Computed values

crystal	space group	theory	shear modulus (Hill average) [GPa]	Young's modulus (Hill average) [GPa]	elastic constant C11 [GPa]	elastic constant C12 [GPa]	elastic constant C13 [GPa]	elastic constant C33 [GPa]
Mg5 S4 Te1	I4/m	SevenNet-l3i5 (machine-learned potential)	37.43	94.35	115.1	41.76	41.87	109.6